DFT-r2SCAN predicts that Ti4Zn2Al3Ga3 (Cm) has a theoretical density of 5.524 g/cc, an avg. NN distance r_NN of 2.695 angstrom, a unit-cell edge length a of 7.642 angstrom, a cell parameter along the b axis of 8.005 angstrom, a c lattice constant of 6.312 angstrom and a lattice angle β of the conventional cell of 107.6 deg.
DFT-r2SCAN gives WRh5 (P-62m) a unit-cell edge length a of 4.718 angstrom, a c lattice constant of 4.342 angstrom, a theoretical density of 13.85 g/cc, an avg. NN distance r_NN of 2.680 angstrom and a closest atom–atom distance of 2.678 angstrom.
DFT-r2SCAN predicts that MgCdSSe (010) (Pmc2_1) (14.4 Å thick) has a surface energy γ of 0.40 J/m2.
DFT-HSE06 predicts that a substitutional niobium impurity at the vanadium site (Nb_{V}) in uranium vanadium oxide (UV2O6) (P-31m) (25% Nb substitution) has a M_tot per cell of 8 μB and a maximum spin magnetic moment on a single atom of 1.512 μB.
DFT-HSE06 predicts that a neutral Hf-on-Ti antisite (site 1 of 3) in HfTi3Pd2 (P4mm) (24-atom cell, from the pure elements) (remark: doubtful: it includes the strain energy of another functional's geometry) has a defect formation enthalpy ΔH_f of 0.05 eV.
PET-OMat-S (machine-learned potential) predicts that Mg3CdPdPtCu6 (R3m) has a Voigt–Reuss–Hill shear modulus of 41.82 GPa, a VRH Young's modulus of 110.8 GPa, a highest Gamma-point phonon wavenumber of the calculated cell of 301.9 cm⁻¹, an energy relative to the composition-weighted average of Mg4PdPtCu6 and Cd4PdPtCu6 in their R-3m forms of -1.982 meV per atom, a ν_H of 0.325 and a longitudinal wave velocity of the polycrystalline aggregate of 4.514 km/s.
DFT-r2SCAN gives the (010) surface of ZrPt4Pd (Cmcm) (5.9 Å film) a surface energy γ of 2.34 J/m2.
DFT-r2SCAN gives the Mn-Fe-Co compound Mn2Fe5Co (P3m1) a unit-cell edge length a of 2.441 angstrom and a c lattice constant of 15.49 angstrom.
PET-OMat-S (machine-learned potential) gives the (11-20) surface plane of magnesium scandium sulfide (MgScS2) (R-3m) (7.2 Å thick) a surface energy γ of 0.92 J/m2.
DFT-r2SCAN predicts that a neutral Au-on-Sb antisite in Au4In3Sb (I4/mmm) (32-atom cell, from the pure elements) (remark: doubtful) has a defect formation enthalpy ΔH_f of 0.54 eV.
OFR2 predicts that a substitutional ruthenium impurity at the silicon site (Ru_{Si}) in SiC2N4 (Pn-3m) (1-in-8 replacement) has a substitution energy E_sub of 6.07 eV.
PBEsol+DMFT gives a substitutional zinc impurity at the nickel site (Zn_{Ni}) (site 3 of 4) in Fe-Pt-Ni compound Fe2Pt5Ni7 (P4/mmm) (14.3% Zn substitution) a largest local d moment surviving at long times in the paramagnet of 2.551 μB and a largest instantaneous d-shell magnetic moment of 2.764 μB.